Ti₂NbCo₈Cu (Pmm2) by DFT (r2SCAN) → longest Co–X distance (X = first-shell neighbor) 2.739 Å
Hf9Ru4Fe (P63/mmc) by DFT-PBE → cell length a 8.358 Å, unit cell dimension c 8.677 Å
rhombohedral molybdenum disulphide, -1% uniaxial deformation along [0001] by GFN1-xTB (tight binding) (remark: doubtful: it relaxed to a cell whose proportions differ from the given one's by over 8%) → elastic strain energy 0.430 meV/atom, uniaxial stress σ (positive in tension) -0.797 GPa
AlBAs₂ (R3m) by DFT (r2SCAN) → cell volume per atom 18.3 A^3/atom